According to DFT-r2SCAN, Pd3CuIn4 (Im-3m) has a plasma frequency anisotropy ω_p,mid/ω_p,max along the principal axes of 1, a planar-surface α_s of 30 %, a luminous transmittance in daylight (10 nm film) of 33 %, a localized surface plasmon resonance quality factor −ε_1/ε_2 at 633 nm of 0.56, a 633 nm reflectivity of 61 % and a difference in %R between polarizations (λ = 633 nm) of 0 points.